DFT results

non-crystalline In–Ga–Zn oxide with [In]:[Ga]:[Zn] = 1:1:4, O atom (bonded to 1 In and 3 Zn; 2.54 Å from the defect) at interstitial H (charge -1; as H on metal; nearest metals Zn at 1.7 Å, In at 2.0 Å, Zn at 2.4 Å, Zn at 3.1 Å and Ga at 3.3 Å) | HSE06 on r²SCAN geometries (remark: such values missed their lab check; a learned potential made the glass; usually not the lowest form at this charge) | ¹⁷O C_Q 2.48 MHz
W(001)/orthorhombic Hf0.5Zr0.5O2/W(001) stack with 6.0 extra O atoms per nm², Zr atom (bonded to 6 O at 2.02 to 2.16 Å; 3.4 Å from the defect's centre; 3.0 Å into the orthorhombic Hf0.5Zr0.5O2 from the electrode's outer plane that the polarization points towards) at Cl on O's site (1.5 Å into the orthorhombic Hf0.5Zr0.5O2 from the electrode's outer plane that the polarization points towards) in a stack | r²SCAN ΔSCF (remark: atoms' shifts narrowly missed their lab check; one small model of the interface; the stack has a lower, rebuilt form; includes a wider rearrangement of the stack; a final state screened by an electron from the metal, up to 1 eV under the poorly screened one; the oxide's binding energies are probably too high) | ΔBE (Zr 3d, Fermi-referenced solid minus vacuum-referenced ZrF4 gas) -9.55 eV
gas-phase dissociation MoCp(allyl)(CO)2 → MoCp(allyl)(CO) + CO | r²SCAN-D4//ωB97X-D3(BJ) (remark: not checked against measurements; a ground state's spin is unsure) | D_0 2.33 eV
(0001) face of beta-Si3N4 bearing 6.0 NH2 and 6.0 NH species per square nanometre, surface N atom (bonded to 2 H, and to C of the adsorbate; accepting an H bond from N; 1.5 Å above the adsorbate-free surface's top heavy atom) beside reacted butanal (turned into C4H10NO (with NH2 from the slab, on Si)), coverage 0.67 per nm² | r²SCAN+rVV10 (remark: other products may be lower) | length of the N–H bond 1.02 Å | distance from surface N to the bonded C atom of the adsorbate 1.46 Å | H···A hydrogen-bond length (accepted from N) 2.28 Å
Si0.5Ge0.5(100) passivated with OH on the Si end and H on the Ge end of every dimer, switching sides from one dimer to the next in the row, Hf atom (in Cl3Hf; bonded to 3 Cl, and to O of the surface) of the adsorbed product of the step O-H* + HfCl4 → O-HfCl3* + HCl, coverage 0.82 per nm² | r²SCAN on r²SCAN+rVV10 geometries (remark: one random arrangement of the alloy; the product may have lower forms; less sure, as electrons probably drifted into a level that the hole pulls down) | q_Bader(Hf) with the core hole (hole charge included) 2.36 e | number of electrons gained by the adsorbate on core-hole formation from Bader analysis, which overestimates the charge transfer 0.48
gaseous B(allyl)Me, name: (allyl)(methyl)boron | ωB97M-V//ωB97X-D3(BJ) (remark: not checked against measurements) | adiabatic ionisation energy 6.63 eV
IrAl (#221), freestanding 1.48 nm thick membrane with (110) surface orientation, made, 7 atomic layers | r2SCAN | relaxed interlayer distance between layers 1 and 2 from the top 2.141 Å | relaxed interlayer distance between layers 2 and 3 from the top 2.109 Å | relaxed interlayer distance between layers 3 and 4 from the top 2.112 Å
α-Al2O3, substitutional P on the Al site (P_Al), charge +2, C3 symmetry, atom: the defect's P, with 6 O as neighbours | r2SCAN | ωE (stiffest axis, all other atoms clamped) 566 cm^-1 | ν̃_E (intermediate-stiffness axis, all other atoms fixed) 565 cm^-1 | Einstein wavenumber along the softest principal axis (all other atoms fixed) 542 cm^-1
BN (#216), nitrogen vacancies, charge +3, no free-carrier scattering, 1e20 defects/cm³ | r²SCAN + T-matrix and Boltzmann transport (remark: this method missed its lab check on dopants that give free carriers; the defect's scattering is probably a little low; a lower structure may have been missed; this charge state may not be the stable one) | 200 K lattice thermal conductivity 620 W/mK | 400 K lattice thermal conductivity 259 W/mK | 600 K lattice thermal conductivity 205 W/mK
molybdenite (MoS2) (#194), substitutional As on the S site (As_S) | r²SCAN+rVV10 | net atomic charge of As from Bader analysis, defect charge state -1 -0.30 e
polar orthorhombic (Pca21) ZrO2 with La on 3.12% of the cation sites, Gd on 3.12% of the cation sites and compensating vacancies on 1.56% of the O sites, stress-free, one quasi-random Zr30LaGdO63 cell, lowest unconstrained path found for polarization reversal in 32 formula units | r²SCAN+rVV10 (remark: 4f levels left out) | transition-state cell volume normalized per cation site 34.50 Å³ | theoretical electronic band gap (at the transition state) 4.0 eV
a free-standing (001) film of 3 cation layers cut from tetragonal (P42/nmc) Hf0.5Zr0.5O2, indexed on a 3.6 × 3.6 × 5.2 Å cell, Hf and Zr in alternate planes, bare | one-shot HSE06 on r²SCAN+rVV10 orbitals and geometries (remark: not checked against measurements; the k-mesh can miss a band edge) | electron affinity from the bulk CBM, averaged over both surfaces 2.67 eV